PET-OMat-S (machine-learned potential) run on BaCuBiSe3 (P-1, No. 2), Cd dopant on a Cu site, 1 out of 6 finished: substitutional energy = -0.06 eV
r2SCAN+rVV10 run on manganese ditelluride (MnTe2) (P-3m1, No. 164) finished: ν (Hill average) = 0.329
B3PW91 run on Cs2InBiI6 (Fm-3m, No. 225) finished: calculated energy gap = 1.31 eV
WC run on Ca6VO8 (I4/mmm), neutral Ca interstitial, 30-atom cell finished: spin polarization around the Fermi energy = 99.79 %, net magnetic moment of the simulation cell (spin only) = 4 μB, largest single-site spin moment (m_max) = 1.915 μB
DFT-r2SCAN run on nickel tantalate (NiTa2O6) (P42/mnm, No. 136), Bi dopant on a Ta site, 1 out of 8 finished: substitutional energy = 8.06 eV
LAK run on Pb8Se3Te5 (P2/m, No. 10) finished: atomic volume = 35.2 Å3/atom
DFT-PBEsol run on Y2Ir4GeSi3 (P-4m2) finished: density of states within about 0.4 eV of the Fermi energy = 0.465 states/eV per atom
DFT-PBEsol run on AuGaSe2 (I-42m) finished: C13 = 11.03 GPa, C33 = 38.54 GPa, C44 = 1.61 GPa, ν (Hill average) = 0.358
r2SCAN+rVV10 run on Rh4Co (I4/m) finished: density of states within about 0.2 eV of the Fermi energy = 1.224 states/eV per atom, spin polarization around the Fermi energy = -1.13 %, largest single-site spin moment (m_max) = 2.242 μB
HLE17 run on In2AlAs3 (P63mc, No. 186), (10-10) facet, film thickness 7.3 Å finished: conduction band minimum below the vacuum level = 4.83 eV
rev-vdW-DF2 run on HfAgGe2 (P4/nmm, No. 129), (100) facet, film thickness 5.8 Å finished: WF = 4.59 eV
HSEsol run on BaCuAs (P213, No. 198), (001) facet, film thickness 16.5 Å finished: calculated energy gap = 1.34 eV
r2SCAN+D3(BJ) run on HfSnS4 (C2/m, No. 12), Ti dopant on a Sn site, 1 out of 6 finished: calculated maximum gap around the Fermi energy = 0.597 eV, calculated energy gap between occupied and unoccupied states = 0.597 eV
MACE-MPA-0 (machine-learned potential) run on CaSn2Te3 (P-3m1, No. 164), (10-10) facet, film thickness 11.6 Å finished: γ_surf = 0.31 J m⁻²
DFT-PBEsol run on FrZnBi, (11-20)-oriented film, ~9 Å thick, outermost Bi replaced by P finished: VBM depth below vacuum = 3.23 eV
rev-vdW-DF2 run on Zr3S2Te3Se (P1) finished: density of states within about 0.4 eV of the Fermi energy = 0.237 states/eV per atom, enthalpy of mixing ΔH_mix from the R3 end members Zr3S2Se4 and Zr3S2Te4 = 6.357 meV atom⁻¹